Calculated properties

TaPt2Se5Te (No. 8)
functional: rVV10
Debye temperature derived from elastic moduli: 190.7 K

Zr4CN (No. 65)
functional: HSE06 hybrid DFT
Debye temperature derived from elastic moduli: 527.4 K

TlPF6 (R-3)
functional: HSE06 hybrid DFT
Debye temperature derived from elastic moduli: 138.1 K

Al3SeS (P2/m)
functional: GGA-PBEsol
Debye temperature derived from elastic moduli: 372.2 K

RuSbAs (No. 31)
functional: HSE06 hybrid DFT
Debye temperature derived from elastic moduli: 434.1 K

Ag3SeF (R3)
functional: GGA-PBEsol
Debye temperature derived from elastic moduli: 169.5 K

BaZnAg2Ga (I4mm)
functional: PET-OMAD-S (machine-learned potential)
Debye temperature derived from elastic moduli: 179.2 K

Lu10PN (P2/m)
functional: GGA-PBEsol
Debye temperature derived from elastic moduli: 208.0 K

Na2CdSnBr6 (No. 146)
functional: r2SCAN meta-GGA
Debye temperature derived from elastic moduli: 154.8 K

Ba2LaTaSe6 (No. 148)
functional: HSE06 hybrid DFT
Debye temperature derived from elastic moduli: 154.9 K

Ba2SrMn2O8 (No. 166)
functional: GGA-PBEsol
Debye temperature derived from elastic moduli: 341.2 K

Ta2VN3 (Amm2)
functional: GGA-PBEsol
Debye temperature derived from elastic moduli: 683.2 K

CaAuO2 (C2/m)
functional: GGA-PBEsol
Debye temperature derived from elastic moduli: 307.2 K

Ta5Pt (Cmmm)
functional: r2SCAN meta-GGA
Debye temperature derived from elastic moduli: 263.9 K

Sr2Cu2In (No. 71)
functional: GGA-PBEsol
Debye temperature derived from elastic moduli: 220.4 K

Bi2S2Se (No. 71)
functional: DFT-LDA
Debye temperature derived from elastic moduli: 160.4 K

Ba4SrTe5 (R-3m)
functional: GGA-PBEsol
Debye temperature derived from elastic moduli: 181.0 K

Co3NiCu8 (No. 164)
functional: PET-OMat-S (machine-learned potential)
Debye temperature derived from elastic moduli: 393.3 K

Ba2Mg (No. 139)
functional: HSE06 hybrid DFT
Debye temperature derived from elastic moduli: 142.0 K

ordered Hg0.375Zn0.625S (No. 156)
functional: GGA-PBEsol
Debye temperature derived from elastic moduli: 251.0 K

In6Al2Sb5As3 (Cm)
functional: PET-OMat-S (machine-learned potential)
Debye temperature derived from elastic moduli: 221.5 K

LiBaOH (No. 129)
functional: GGA-PBEsol
Debye temperature derived from elastic moduli: 375.8 K

CsIF (No. 139)
functional: SG4
Debye temperature derived from elastic moduli: 121.1 K

Ta2WCo (No. 225)
functional: GGA-PBEsol
Debye temperature derived from elastic moduli: 330.3 K